formula, symmetry, system, theory, remark, result
O diffusion along the coincidence interface between Rh (111) and the (0001) face of β-Si3N4, -, "25:3 supercell match, relative rotation 30°, with the strain (2% and 2%) applied to Si3N4", RPBE, "the same calculation in r2SCAN missed its lab check; an idealized interface; metastable, as the host can rebuild around the defect", energy of the interstitial O above the most stable state of O there 0.26 eV
"intermediate in the aqueous cleavage of the Si-C bond of SiF3-C2H5 (a cluster model of a low-k film, as made or after a plasma) by HF", -, "3 further explicit waters, etchant at 1 mol/L, associative path; at this point: adduct", ωB97M-V/SMD//B3LYP-D4, -, Si-C Wiberg bond order (bond to the leaving group) 0.77; intrinsic atomic orbital charge on the central Si 1.95 e; intrinsic atomic orbital charge on the leaving C -0.74 e
beryllium in place of an titanium atom in amorphous Ti42C17N41, -, arithmetic mean over sites, PBEsol on r2SCAN geometries, not checked against measurements; a learned potential made the glass; some hops differ from the host atom's; sites were chosen for an easy hop of the host's atom, binding energy to a neighbouring Ti vacancy (positive if they attract) 0.04 eV
monoclinic HfO2, P21/c, "Mg on Hf's site next to S on O's site, charge +2, at a 3-fold site of O, C1 symmetry, local vibrational mode: the highest of 2, mainly a stretch of O-S", r²SCAN, "its lab check passed, but had no case like this", isotope shift of the harmonic wavenumber (³⁴S in place of ³²S at the defect's S) -7.3 cm-1; isotope shift of the harmonic wavenumber (¹⁸O in place of ¹⁶O at an O 1.57 Å from the defect's S) -35.4 cm-1
monoclinic ZrO2, -, "N–Si complex (N_O–Si_Zr), charge +2, at a 3-fold site of O, C1 symmetry, local vibrational mode: the only one, mainly a stretch of O-N", r²SCAN, "its lab check passed, but had no case like this", isotope shift of the harmonic wavenumber (¹⁵N in place of ¹⁴N at the defect's N) -17.6 cm-1; isotope shift of the harmonic wavenumber (¹⁸O in place of ¹⁶O at an O 1.37 Å from the defect's N) -28.5 cm-1
zinc-blende BAs, -, "Ti incorporated on the B sublattice, net charge -1, 2 unpaired e⁻, Ti relaxes off-site to a V-Ti_i-like complex, no scattering by free electrons or holes", HSE06 (partly with r2SCAN force constants) + T-matrix and Boltzmann transport, "the same calculation in r2SCAN missed its lab check on dopants that give free carriers; leaves out scattering by the defect's spin or reorientation; from a small supercell, whose images affect the defect strongly", lattice thermal conductivity at 300 K (1e17 defects/cm³) 1530 W/(m K); lattice thermal conductivity at 300 K (1e18 defects/cm³) 1030 W/(m K); lattice thermal conductivity at 300 K (1e19 defects/cm³) 316 W/(m K); lattice thermal conductivity at 300 K (1e20 defects/cm³) 98.8 W/(m K); lattice thermal conductivity at 300 K (1e21 defects/cm³) 42.3 W/(m K)
a-Si3N4 with 4.3 NH2 sites/nm² and 4.3 NH sites/nm², -, "band of the N-H stretch of NH bonded to two Si (one mode per cell) at the reacting site before the step N-H* + SiMe3(NMe2) → N-SiMe3* + HNMe2, 1.2 nm² supercell", rev-vdW-DF2, "not checked against measurements; one small patch, and a learned potential made the glass", "infrared intensity (per cell, field normal to the surface) 1.1 km/mol"
TaB2, P6/mmm, interstitial Sb, PBEsol on r2SCAN geometries, not checked against measurements, solution energy (against bulk Sb) 14.38 eV
adsorbate-free Ta (110) facet, -, "C atom (in CH2O; bonded to 2 H and O, and to 2 Ta of the surface) of the adsorbed product of the step OMe* → H2C=O* + H* (earlier: OMe is adsorbed alone), adsorption density 0.81 nm⁻²", r2SCAN on r2SCAN+rVV10 geometries, the product may have lower forms, "Bader charge of C (ground state) -0.20 e; Bader charge of C (with the core hole, counting its charge) -0.83 e; adsorbate's gain of Bader electrons with the core hole (which overstates the charge transfer) 0.65"
germanium in place of an zirconium atom in amorphous Zr41Si11N48, -, arithmetic mean over sites, RPBE on r2SCAN geometries, not checked against measurements; a learned potential made the glass; other atoms move most in some hops; some hops differ from the host atom's; sites were chosen for an easy hop of the host's atom, activation energy of the vacancy hop relative to Zr's own (barrier difference less binding) -1.25 eV
zinc-blende GaSb, F-43m, "Cr incorporated on the Ga sublattice, N↑ − N↓ equivalent to 3 μB at q = 0 and 4 μB at q = -1", DD-r2SCAN, may be a broken-symmetry spin state; such values missed their lab check, "relaxation energy (charge 0, from the geometry of charge -1) 0.07 eV; Huang Rhys factor (charge 0, from the geometry of charge -1) 8.1; effective phonon energy (charge 0, along the 0/-1 configuration coordinate) 9 meV; relaxation energy (charge -1, from the geometry of charge 0) 0.07 eV; Huang Rhys factor (charge -1, from the geometry of charge 0) 8.2; effective phonon energy (charge -1, along the 0/-1 configuration coordinate) 9 meV"
the reaction Hf(MeCp)2(NH)* → Hf(MeCp)(NH)* + (MeCp)* on Hf/N-terminated HfN(100), -, -, RPBE//rev-vdW-DF2, "an adsorbate's ring lies on the surface, and has nearly left its metal; the top lies below the separated reactants or products", activation barrier from the adsorbed reactant -0.08 eV